La4SbAs2S (Imma) was studied in r2SCAN+rVV10, where its S quadrupolar coupling constant C_Q (absolute value) equals 1.37 MHz and its position of the highest-frequency peak in the sulfur NQR spectrum equals 0.727 MHz.
Within DFT-r2SCAN, Sc2Ir3Si (R-3m, rhombohedral) (remark: metallic, and in good metals electrons carry most of the heat) is found to have a Pugh's ratio B/G of 2.23, a longitudinal wave velocity of 5.30 km/s, a transverse acoustic velocity of 2.81 km/s, a Debye-averaged speed of sound of 3.14 km/s, a Debye temperature T_D of 371 K and a κ_ph,min of 0.96 W/m-K.